DD-RSH-CAM run on Ca₂BiO₂(AsO₄) (No. 36), bismuth on the calcium site finished: transition level above valence band (+1/-1) = 4.26 eV, transition level below conduction band (+1/-1) = 1.55 eV
r2SCAN run on LaSnO (P4/nmm) finished: states at Fermi level with spin-orbit coupling = 0.22 per eV per atom